DFT results

With r2SCAN, we obtain for NbP2 in P6/mmm a density of states N(E) averaged over approximately EF ± 0.2 eV of 0.643 states/eV per atom and an average Fermi velocity of 6.701 10⁵ m/s.

With r2SCAN, we obtain for Pd3Nb2 in Immm (under uniaxial strain of -1.5% in the [010] direction) a density of states N(E) averaged over approximately EF ± 0.2 eV of 0.683 states/eV per atom, a strain energy of 1.663 meV atom⁻¹ and a uniaxial stress (tension positive) of -2.409 GPa.

Calculations on GaTi4SiC2 in P-6m2 with PBEsol yield a density of states N(E) averaged over approximately EF ± 0.2 eV of 0.353 states/eV per atom, an isotropic shear modulus μ (Hill approximation) of 123.5 GPa, an isotropic Young's modulus in the Voigt–Reuss–Hill (VRH) scheme of 296.0 GPa, a C11 of 321.8 GPa, a C12 of 77.11 GPa and a C13 of 90.89 GPa.

Calculations on Al4Ni5Ta in P4/mmm with HSEsol yield a density of states N(E) averaged over approximately EF ± 0.2 eV of 0.379 states/eV per atom.